Computed values

At the HSE06 + one-dimensional multiphonon theory level, the H–H complex (H_{i}–H_{i}) in monoclinic HfO2 in P21/c (net spin 1 μB at charge -1 and 0 μB at charge -2, in a metastable form at charge -2) (remark: one charge is never the lowest (negative U); the pair isn't bound at some charges; one vibration describes it poorly; the host also self-traps holes; other routes probably dominate; depends on where the coupling is taken; such values missed their lab check badly, and real capture can be far faster) shows a hole-capture cross section of the -2 charge state at room temperature, direct multiphonon process of 7.4e-23 cm², a hole-capture cross section of the -2 charge state at 150 K, direct multiphonon process of 5.1e-23 cm², a hole-capture cross section of the -2 charge state at 450 K, direct multiphonon process of 2e-22 cm², a nonradiative hole capture coefficient at room temperature, direct multiphonon emission, for a centre initially in charge state -2 of 4.9e-16 cm³/s and an activation energy of the hole capture cross section near 300 K for charge state -2 of 0.04 eV.